DFT results

When a (11-20) film of LaYCu2Si2 (about 8 Å thick (on the ordered crystal's own axes), with Ni for the outermost Cu) is calculated with HSE06, the electron work function is 3.5 eV.

When a neutral In vacancy (V_In) in Y5InAl2 [Fmmm, No. 69] (cell size N_atoms = 32) is calculated with PBEsol, the average DOS within approximately ±0.4 eV of the Fermi level is 1.211 states/eV per atom.

When a (001)-oriented slab of YScSb2 (~8 Å slab cut parallel to {110} of the cubic parent structure, with P occupying the outermost Sb sites) is calculated with PBEsol, the ionization potential (IP) is 3.6 eV.

We ran PBEsol on CdHg3Zn6S10 [Pm] and found that its volume is 22 A^3/atom.

We ran PBEsol on a neutral O interstitial in Pt5Cu [P4/mmm] (24-atom cell) and found that its average DOS within approximately ±0.4 eV of the Fermi level is 1.280 states/eV per atom.

We ran PBEsol on a Mo3CoNi2Si3(010) slab [Imm2, No. 44] (slab thickness = 4.0 Å) and found that its surface energy σ is 2.1 J/m2.

When W4Ge3Si5 [Amm2, No. 38] is calculated with rSCAN, the average DOS within approximately ±0.4 eV of the Fermi level is 0.144 states/eV per atom.

When copper aluminium ditelluride [Pm, No. 6] is calculated with r2SCAN+D3(BJ), the unit-cell parameter a is 4.089 Å, the unit cell dimension b is 4.080 Å, the c is 6.275 Å, the density ρ is 5.484 g/cc, the mean nearest-neighbour (NN) spacing is 2.630 Å and the angle between the a and c axes of the conventional cell is 90.90 deg. As measured, CuAlTe2 (chalcopyrite, I-42d) has a density of 5.5 g/cm³.